Computed values

1. YF3(010) slab, top Y atom (originally bonded to 8 F) carrying 3 HCOO (the surface has 3 F fewer), 1.66 nm² cell: r²SCAN+rVV10 (remark: a state may be metastable) atomic charge of Y from Bader analysis 2.41 e, total net charge on the ligands (Bader) -2.33 e, Δz of the Y atom (positive outward) 0.04 angstrom, smallest bond length linking the yttrium atom to the surface 2.27 angstrom, number of bonds still linking the Y atom to the surface 6
2. ordered GeSe0.25S0.75 (P-1), yttrium on the germanium site (YGe), an ordered alloy, on the 2i site with 3 S neighbours at a mean 2.44 Å: r²SCAN+rVV10 QTAIM charge of the Y atom with the defect in the +1 charge state 2.00 e
3. luzonite Ga0.75Al0.25As (P-43m), yttrium on the aluminum site (YAl), an ordered alloy: DFT (r2SCAN) QTAIM charge of the Y atom with the defect in the 0 charge state 1.80 e